First-principles data

TaNbC2 in C2/m
functional: PET-OMAD-S (machine-learned potential)
remark: without LO-TO splitting
highest zone-center phonon: 688 cm⁻¹